We ran DFT-LDA on zinc blende ZnS with Mg on 8.33% of the cation sites (stress-free, one quasi-random Zn44Mg4S48 cell) (remark: not checked against measurements) and found that its cell parameter a is 5.321 Å.
We ran r2SCAN meta-GGA on an O atom (bonded to 2 In and 1 Ga; 2.79 Å from the defect) at interstitial H (charge -1; as H on metal; nearest metals In at 1.8 Å, In at 1.9 Å, Zn at 3.0 Å, In at 3.2 Å and Ga at 3.2 Å) in amorphous In-Ga-Zn oxide (In:Ga:Zn = 3:2:1) (remark: not checked against measurements; a learned potential made the glass; usually not the lowest form at this charge; includes a lasting rearrangement of the glass; without the cell's charged background, about 0.2 eV higher per unit of positive charge; with the core hole its sign may differ) and found that its O 1s binding energy shift in the initial-state approximation, relative to the O mean in the pristine film is -0.01 eV and its O 1s binding energy shift without final-state effects, relative to the same atom in the absence of the defect is -0.09 eV.
When the band of the rock of CH3 bonded to C (the 3rd highest in wavenumber of 3 such; one mode per cell) at the reacting site after the step O-H* + Mo(NtBu)2(NMe2)2 → O-Mo(NtBu)2(NMe2)* + HNMe2 on SiO$_2$(101) (α-cristobalite, 4.9 single silanols/nm²) (cell covering 1.6 square nanometres) is calculated with rev-vdW-DF2 (remark: not checked against measurements; the product may have lower forms; less sure, as it couples to atoms that were held), the IR intensity per cell with the field normal to the surface is 0.1 km/mol.
When a surface Hf atom (bonded to 7 O; 1.5 Å below the adsorbate-free surface's top heavy atom) beside intact adsorbed WCl6 on hydroxylated monoclinic HfO$_2$($\bar{1}$11) surface (2.3 terminal OH/nm², 2.3 bridging OH/nm²) (coverage = 0.76/nm2) is calculated with PBEsol ΔSCF on r2SCAN+rVV10 geometries (remark: its lab check passed, but had no case like this; at best metastable, as a reacted form is lower; a bond of the surface opens; less sure for a transition metal in a compound), the Hf 4f7/2 relative binding energy (substrate line set to zero) is -0.26 eV.
We ran optB86b-vdW on r2SCAN geometries on vacancy-assisted Os migration in TiRu in Pm$\bar{3}$m (substituting for Ru, as a complex with a vacant Ru site) (remark: not checked against measurements) and found that its vacancy–solute binding energy, positive for attraction is 0.05 eV.
We ran r2SCAN+rVV10 on the 10-cation-layer rutile (P42/mnm) TiO$_2$(001) slab in vacuum (2 × (one O → 2 Cl) per face, 2×2 cell, 84 Å²) (remark: not checked against measurements) and found that its surface stress σ$_s$ parallel to the 9.17 Å side of the cell (+ tensile, − compressive) is -1.24 N/m, its surface stress component perpendicular to the 9.17 Å axis (positive in tension) is -1.22 N/m and its absolute in-plane shear surface stress parallel to the 9.17 Å cell edge is 0.08 N/m.
We ran HSE06-D3//r2SCAN+rVV10 on dicobalt hexacarbonyl tert-butylacetylene adsorbed on bare β-Ga2O3(010) (adsorbed as the whole molecule, 0.73 per square nanometre) (remark: not checked against measurements; the surface is metastable, as it has a lower form) and found that its adsorption energy (negative if bound) is -2.28 eV.
We ran HSE06 hybrid DFT on an O vacancy with added F near the Si$_4$O$_5$N$_2$/Si(001) interface (located in Si, interface 2 at a distance of 0.6 Å) (remark: one site in one model; a nearby site is lower; a lower state of another sort isn't counted; not checked against measurements) and found that its F binding energy at fixed charge state q = 0 (free-atom reference, positive = bound) is 4.15 eV, its binding energy referenced to a single F atom in vacuum (p-type limit with E$_F$ at the Si VBM, positive for exothermic binding) is 4.66 eV, its E$_b$ vs. free F atom (E$_F$ at Si midgap, positive if bound) is 4.15 eV and its dissociation energy to release a free F atom with the Fermi level at the CBM of Si (positive if bound) is 4.35 eV.
We ran harmonic transition-state theory on RPBE//rev-vdW-DF2 on the reaction AlH3(N(CH3)3)* → AlH3* + N(CH3)3* on Al-terminated γ-TiAl(110) precovered with 3.7 N(CH3)2 per nm² (1.37 nm² of surface per periodic cell) (remark: the layer rearranges into a higher form than its reference, and a lower one may exist; an adsorbed state may be short-lived; the barrier may be far too high, as the path may not begin at the reactant's lowest pose; the barrier may be far too high, as the top wasn't joined to the reactant; no saddle, as the path falls straight to the products; may be too fast, as any rise to the separated fragments isn't counted; the reactant is unbound in this method, so this means little) and found that its log10 of the forward rate constant in s⁻¹ at 200 °C is 9.8, its log10 of the forward rate constant in s⁻¹ at 300 °C is 10.3 and its log10 of the forward rate constant in s⁻¹ at 400 °C is 10.6.
When an O atom (bonded to 2 Ga and 1 Zn; 4.00 Å from the defect) at interstitial H (charge +1; as a hydroxyl; nearest metals Ga at 2.4 Å, Zn at 2.7 Å, Ga at 2.8 Å, Zn at 2.8 Å and Ga at 3.4 Å) in amorphous GaZnO_x (Ga/Zn = 1/1) is calculated with HSE06 on r2SCAN geometries (remark: such values missed their lab check; a learned potential made the glass), the ¹⁷O quadrupole coupling constant (C_Q) is 5.73 MHz.
We ran r2SCAN meta-GGA on the complex formed by Si-site C and Si-site Hf in β-silicon nitride (ground-state configuration in each charge state) (remark: not checked against measurements) and found that its trace of the relaxation volume tensor for q = -1, E$_F$ at the VBM is 6.3 Å3 and its ΔV$_{rel}$ (q = -1, E$_F$ = E$_C$) is 4.0 Å3.
When the gas-phase dissociation Mo(CO)5(NMe3)⁻ (in loosely held pieces) → Mo(CO)5⁻ + NMe3 is calculated with ωB97M-V//ωB97X-D3(BJ) (remark: not checked against measurements), the dissociation energy D_0 is 0.17 eV.
We ran harmonic transition-state theory on optB88-vdW//rev-vdW-DF2 on SiCl$_2$_ad → SiCl_ad + Cl_ad on the (010) facet of ScSi terminated by both Sc and Si (axis lengths c < a < b) (remark: the same calculation in rev-vdW-DF2 missed its lab check on barriers; the saddle is mainly another motion than the bond's breaking) and found that its log10 of the forward rate constant in s⁻¹ at 200 °C is 12.4, its log10 of the forward rate constant in s⁻¹ at 300 °C is 12.4 and its log10 of the forward rate constant in s⁻¹ at 400 °C is 12.4.
We ran TASK on V_O near the HfO$_2$/GaAs(001) interface (Ga-terminated GaAs) (0.4 Å into the amorphous HfO2 from interface 2, the lower cation-terminated (001) face of GaAs against HfO2, at a site bonded to 2 Ga + 1 Hf) (remark: one site in one model; the same calculation in HSE06 missed its lab check) and found that its effective correlation energy U_eff at charge state 0 is 2.26 eV and its effective correlation energy U_eff at charge state -1 is -0.11 eV.
When a surface Al atom (bonded to 3 N, and to C of the adsorbate; 1.7 Å below the adsorbate-free surface's top heavy atom; one of 2 alike) beside intact adsorbed AlMe3 on AlN(0001), with three F for every four top Al atoms (coverage 1.00 per nm²) is calculated with PBEsol ΔSCF on r2SCAN+rVV10 geometries (remark: its lab check passed, but had no case like this; the slab has an unscreened polarization field; the slab's own field lowers the top's lines by roughly 0.55 eV against the substrate's; its calibration, in a metal, may not carry over; a bond of the surface opens), the Al 2p3/2 BE (vs. E$_{vac}$ of the adsorbate-free surface, one-point calibration to experiment) is 79.74 eV.
We ran r2SCAN meta-GGA on Tm-doped antipolar orthorhombic Pbca ZrO$_2$ with 18.8% Tm on the cation sites and 4.69% charge-compensating O vacancies on the O sites (zero stress, one Zr$_{26}$Tm$_6$O$_{61}$ special quasirandom structure (SQS)) (remark: not checked against measurements; a more distorted form of the stress-free antipolar phase is lower) and found that its shortest lattice parameter of the pseudocubic cell is 5.137 Å, its intermediate pseudocubic lattice constant is 5.144 Å and its largest pseudocubic lattice parameter is 5.249 Å.